1. Ta₂N (No. 162), sulfur interstitial, S_N plus the kicked-out N atom, p_H₂S = p_H₂ = 1 bar, competing compounds not considered: r2SCAN+rVV10 on rescaled r2SCAN geometries (remark: not checked against measurements; the lowest interstitial has a host atom off its site, which may take a high barrier to reach; in the undisturbed crystal it would dissolve less, bind to vacancies more strongly and perhaps move faster) log10 of the solubility in S atoms per host atom (100 °C) -40.7, log10 of the solubility in S atoms per host atom (400 °C) -24.0, log10 of the solubility in S atoms per host atom (800 °C) -16.1